First-principles data

When FeCo<sub>7</sub> intermetallic in P-6m2, no. 187 is calculated with DFT (PBE) (remark: doubtful: it includes the strain energy of another functional's geometry), the energy of mixing from Co and Fe in the P63/mmc structure is 8.527 meV/atom.